First-principles data

r2SCAN+rVV10 predicts that monoclinic Th$_{3}$Bi$_{2}$N$_{2}$ [#12] has a mean Bader basin volume (Th) of 22.4 Å³, a mean Bader basin volume (Bi) of 40.2 Å³ and a mean Bader basin volume (N) of 14.8 Å³.
r2SCAN+rVV10 predicts that AgHgPaBr6 [P-31c] has a mean Bader basin volume (Ag) of 19.5 Å³, a mean Bader basin volume (Hg) of 43.0 Å³, a mean Bader basin volume (Pa) of 18.9 Å³ and a mean Bader basin volume (Br) of 36.5 Å³.
r²SCAN predicts that tetragonal SrYAg$_{2}$ [#123] has a mean Bader basin volume (Sr) of 21.6 Å³, a mean Bader basin volume (Y) of 17.3 Å³ and a mean Bader basin volume (Ag) of 33.8 Å³.
r2SCAN+rVV10 gives ZnN6O14 [Fdd2] a mean Bader basin volume (Zn) of 9.4 Å³, a mean Bader basin volume (N) of 6.8 Å³ and a mean Bader basin volume (O) of 14.5 Å³.
r2SCAN+rVV10 predicts that monoclinic Tl$_{3}$TeBr$_{7}$ [#8] has a mean Bader basin volume (Tl) of 32.9 Å³, a mean Bader basin volume (Te) of 19.8 Å³ and a mean Bader basin volume (Br) of 37.9 Å³.
r²SCAN gives trigonal Ba$_{3}$YPd$_{2}$O$_{9}$ [#164] a mean Bader basin volume (Ba) of 21.9 Å³, a mean Bader basin volume (Y) of 11.6 Å³, a mean Bader basin volume (Pd) of 10.4 Å³ and a mean Bader basin volume (O) of 12.5 Å³.
r²SCAN gives rhombohedral Sc$_{3}$HfAu$_{4}$ [#166] a mean Bader basin volume (Sc) of 11.0 Å³, a mean Bader basin volume (Hf) of 14.0 Å³ and a mean Bader basin volume (Au) of 27.1 Å³.
r2SCAN+rVV10 gives triclinic C$_{22}$H$_{24}$N$_{4}$O$_{4}$Zn [#2] a mean Bader basin volume (N) of 14.6 Å³, a mean Bader basin volume (H) of 6.7 Å³, a mean Bader basin volume (Zn) of 8.9 Å³, a mean Bader basin volume (C) of 10.2 Å³ and a mean Bader basin volume (O) of 14.9 Å³.
r2SCAN+rVV10 gives tetragonal Ag$_{2}$AlSbTe$_{4}$ [#82] a mean Bader basin volume (Ag) of 25.7 Å³, a mean Bader basin volume (Al) of 8.8 Å³, a mean Bader basin volume (Sb) of 33.2 Å³ and a mean Bader basin volume (Te) of 43.4 Å³.
r²SCAN gives cubic Y$_{12}$Ni$_{6}$P [#204] a mean Bader basin volume (Y) of 20.1 Å³, a mean Bader basin volume (Ni) of 25.7 Å³ and a mean Bader basin volume (P) of 39.9 Å³.
r²SCAN gives cubic TiWMn$_{2}$ [#225] a mean Bader basin volume (Ti) of 9.0 Å³, a mean Bader basin volume (W) of 17.2 Å³ and a mean Bader basin volume (Mn) of 12.9 Å³.
r²SCAN predicts that rhombohedral CsKGa$_{2}$H$_{8}$ [#148] has a mean Bader basin volume (Cs) of 39.3 Å³, a mean Bader basin volume (K) of 23.8 Å³, a mean Bader basin volume (Ga) of 18.3 Å³ and a mean Bader basin volume (H) of 14.3 Å³.